{"compound": "O6SbTeTl", "space_group": "#149", "system": "+2% biaxial strain in the (0001) plane", "method": "DFT-PBEsol", "lowest Γ-point phonon frequency excluding acoustic modes (imaginary reported as negative) [1/cm]": 45.80, "average electronic part of the relative permittivity": 4.129, "n_avg (long-wavelength limit, mean over directions)": 2.032, "birefringence (ne − no)": -0.081}
{"compound": "AlGa3Pd4Y2", "space_group": "#38", "method": "DFT-PBEsol", "lowest Γ-point phonon frequency excluding acoustic modes (imaginary reported as negative) [1/cm]": 54.53}
{"compound": "lithium cesium sulfate", "space_group": "#216", "system": "on the lattice of CsLiSeO4", "method": "DFT-PBEsol", "lowest Γ-point phonon frequency excluding acoustic modes (imaginary reported as negative) [1/cm]": 49.24, "average electronic part of the relative permittivity": 2.236, "n_avg (long-wavelength limit, mean over directions)": 1.495, "birefringence (ne − no)": 0.000}
{"compound": "ZrSiC2", "space_group": "P63mc", "method": "vdW-DF2", "lowest Γ-point phonon frequency excluding acoustic modes (imaginary reported as negative) [1/cm]": 43.32}
{"compound": "Cd2HgSeTe2", "space_group": "#8", "system": "+1.12% shear strain between [001] and [010]", "method": "DFT-PBEsol", "lowest Γ-point phonon frequency excluding acoustic modes (imaginary reported as negative) [1/cm]": 26.78}
{"compound": "AuNiPdSn2", "space_group": "#156", "system": "+0.5% biaxial strain in the (10-10) plane", "method": "DFT-PBEsol", "lowest Γ-point phonon frequency excluding acoustic modes (imaginary reported as negative) [1/cm]": 59.92}
{"compound": "HgK2Se", "space_group": "#225", "method": "vdW-DF2", "lowest Γ-point phonon frequency excluding acoustic modes (imaginary reported as negative) [1/cm]": 72.54}
{"compound": "GeNiZr2", "space_group": "#11", "method": "DFT-PBEsol", "lowest Γ-point phonon frequency excluding acoustic modes (imaginary reported as negative) [1/cm]": 93.35}
{"compound": "CaLi2Na2P2", "space_group": "#166", "system": "on the lattice of Na2Li2SrP2", "method": "r2SCAN+D3(BJ)-ATM", "lowest Γ-point phonon frequency excluding acoustic modes (imaginary reported as negative) [1/cm]": 124.7, "average electronic part of the relative permittivity": 6.597, "n_avg (long-wavelength limit, mean over directions)": 2.568}
{"compound": "In2N4ScY", "space_group": "#12", "system": "-2.4% biaxial strain in the (001) plane", "method": "DFT-r2SCAN", "lowest Γ-point phonon frequency excluding acoustic modes (imaginary reported as negative) [1/cm]": 118.0, "average electronic part of the relative permittivity": 7.921, "n_avg (long-wavelength limit, mean over directions)": 2.814}
{"compound": "Na2SrMgBi2", "space_group": "P-4m2", "method": "DFT-PBEsol", "lowest Γ-point phonon frequency excluding acoustic modes (imaginary reported as negative) [1/cm]": 30.02}
{"compound": "As3Ga3InN", "space_group": "#6", "method": "MACE-MPA-0 (machine-learned potential)", "lowest Γ-point phonon frequency excluding acoustic modes (imaginary reported as negative) [1/cm]": 55.84}
{"compound": "BeCd2Te3", "space_group": "#36", "method": "DFT-r2SCAN", "lowest Γ-point phonon frequency excluding acoustic modes (imaginary reported as negative) [1/cm]": 36.05, "average lattice thermal conductivity at 300 K [W m-1 K-1]": 4.711, "lattice thermal conductivity (κxx + κyy + κzz)/3 at 300 K with one isotope per element [W m-1 K-1]": 4.803}
{"compound": "Br3Cl3GeKSc", "space_group": "#1", "method": "PET-MAD-S 1.6 (machine-learned potential)", "lowest Γ-point phonon frequency excluding acoustic modes (imaginary reported as negative) [1/cm]": 22.24}
{"compound": "Mg3Zn4Se7", "space_group": "R3", "method": "DFT-HSE06", "lowest Γ-point phonon frequency excluding acoustic modes (imaginary reported as negative) [1/cm]": 71.43}
{"compound": "SrPdP", "space_group": "I41md", "system": "-0.5% uniaxial strain along [100]", "method": "DFT-PBEsol", "lowest Γ-point phonon frequency excluding acoustic modes (imaginary reported as negative) [1/cm]": 103.1}
{"compound": "Nb6Cu3Ag", "space_group": "Amm2", "system": "-0.75% biaxial strain in the (010) plane", "method": "DFT-r2SCAN", "lowest Γ-point phonon frequency excluding acoustic modes (imaginary reported as negative) [1/cm]": 55.58}
{"compound": "Al3As5Ga2", "space_group": "#8", "system": "-2.4% uniaxial strain along [100], other dimensions held", "method": "SevenNet-0 (machine-learned potential)", "lowest Γ-point phonon frequency excluding acoustic modes (imaginary reported as negative) [1/cm]": 73.65}
{"compound": "Br3ClRb4", "space_group": "#221", "system": "+2.4% uniaxial strain along [110]", "method": "PBEsol+D3(BJ)", "lowest Γ-point phonon frequency excluding acoustic modes (imaginary reported as negative) [1/cm]": 27.75}
{"compound": "Cd2HgMnS4", "space_group": "#160", "method": "PET-OMat-S (machine-learned potential)", "remark": "not the ground state", "lowest Γ-point phonon frequency excluding acoustic modes (imaginary reported as negative) [1/cm]": 24.78}
{"compound": "C3Ca3Se", "space_group": "#65", "system": "+1% uniaxial strain along [010]", "method": "vdW-DF-C09", "lowest Γ-point phonon frequency excluding acoustic modes (imaginary reported as negative) [1/cm]": 28.45}
{"compound": "Hf2PtW3", "space_group": "#166", "method": "DFT-HSE06", "lowest Γ-point phonon frequency excluding acoustic modes (imaginary reported as negative) [1/cm]": 86.76}
{"compound": "Cu2Rb2SSe", "space_group": "#38", "system": "on the lattice of Cs2Cu2SSe", "method": "DFT-PBEsol", "lowest Γ-point phonon frequency excluding acoustic modes (imaginary reported as negative) [1/cm]": 30.28, "average electronic part of the relative permittivity": 4.209, "n_avg (long-wavelength limit, mean over directions)": 2.052}
{"compound": "CsI2", "space_group": "#12", "system": "+2.25% shear strain between [010] and [100]", "method": "MACE-MPA-0+D3(BJ) (machine-learned potential)", "lowest Γ-point phonon frequency excluding acoustic modes (imaginary reported as negative) [1/cm]": 18.09}